DFT results

* monoclinic Ra2P2S6 (P2_1/c): r2SCAN+rVV10 shifted to the HSE06 gap onset of direct absorption at 1 per μm 4.35 eV, theoretical onset above band gap 0.18 eV, onset of direct absorption at 10 per μm 4.47 eV, direct absorption at 589 nm 0.00 per μm, efficiency of an ideal solar cell 0.5 μm thick by direct absorption 0.0 %